Computed values

[HSE06] monoclinic WPd2Se6 in C2/m, no. 12: density of states N(E) averaged over approximately EF ± 0.2 eV = 0.448 states/eV per atom
[HSEsol] HgS in P63/mmc: density of states N(E) averaged over approximately EF ± 0.2 eV = 0.142 states/eV per atom
[LAK] hexagonal Zr6FeGaSn in P-6, no. 174, -2% equibiaxial strain in (0001): density of states N(E) averaged over approximately EF ± 0.2 eV = 1.100 states/eV per atom
[SOGGA] cubic TaCo in Pm-3m, no. 221 (remark: not the ground state): density of states N(E) averaged over approximately EF ± 0.2 eV = 1.145 states/eV per atom, mean carrier speed at the Fermi energy = 2.546 10⁵ m/s, spin polarisation of the electronic states near the Fermi level = -4.99 %, highest spin moment of any atom = 1.337 μ_B, MAE (positive for easy axis) = 0.000 meV per atom, magnetocrystalline anisotropy energy density (positive for an easy axis) = 0.000 MJ/m³